Calculated properties

Crystal, Symmetry, System, Functional, Shortest C-Si distance [Å], Displacement of C off the lattice site [Å]
nickel monosilicide, Pnma, "germanium–carbon pair, where germanium replaces silicon and carbon is displaced from the center of a vacant nickel site,, isostructural with MnP, 96 sites per supercell, pair at 2.39 Å with a nominal site separation of 2.36 Å, coordination shells sharing no host atoms, 3 silicon and 1 nickel atoms around the carbon", r2SCAN, 1.86, 0.96